Computed values

Calculations on HfV₂Ag₂ [Cmcm] with MACE-MPA-0 (machine-learned potential) (remark: doubtful: the cell and its end members may not have kept one structure) yield an energy of mixing from V3Ag2 and Hf3Ag2 in the I4/mmm structure of -20.84 meV/atom.
With DFT (r2SCAN), we obtain for Hf₃V₃Ag₄ [Amm2] (remark: doubtful) an energy of mixing from V3Ag2 and Hf3Ag2 in the I4/mmm structure of -3.520 meV/atom.
Calculations on Hf5VAg4 [Cmmm] with MACE-MPA-0 (machine-learned potential) (remark: doubtful: the cell and its end members may not have kept one structure) yield an energy of mixing from V3Ag2 and Hf3Ag2 in the I4/mmm structure of 11.12 meV/atom.